First-principles data

r2SCAN gives a single O2 molecule in an interstitial position in amorphous InGaZnO4 (charge -1, as a superoxide ion, with O bonded to In at 2.50 Å, and O bonded to Zn at 2.12 Å, Zn at 2.13 Å) (remark: a learned potential made the glass) an O–O bond length of 1.329 Å, a highest defect-mode frequency in the harmonic, fixed-host approximation of 1165 cm⁻¹ and a mean Bader atomic charge Q_B of the specified O atoms of -0.40 e.